Q: What does the study of a defect in HSE06 (with r2SCAN+rVV10's lattice and size correction) give for a tin atom occupying a bismuth lattice site in BiSbS3 (Pnma, No. 62)?
A: The donor ionisation energy EC − ED calculated with HSE06 is 0.92 eV, the HSE06 defect acceptor level above the VBM is 0.84 eV and the HSE06 depth of the defect's deepest level from the nearer band edge is 0.84 eV.